crystal, system, method, remark, l = 0 component of the spin population in the atom's PAW augmentation sphere [electrons], atomic p spin population (PAW sphere) [electrons], d-projected spin population within the atomic PAW sphere [electrons]
amorphous InGaZnO₄ cooled from the melt at 270 K/ps, "In atom (neighbours O at 2.04, 2.07, 2.10, 2.19 and 2.45 Å; nearest metal Zn at 2.87 Å; 6.17 Å from the defect) at an O vacancy holding one H (charge 0; as H on metal; the missing O was bonded to 2 In and 1 Zn; nearest metals In at 2.0 Å, Zn at 2.1 Å, In at 2.6 Å, Ga at 3.2 Å and Ga at 3.3 Å)", HSE06 on r2SCAN geometries, a learned potential made the glass; it may ionize in a larger cell; this form is never the stable one in HSE06, 0.007, 0.002, 0.000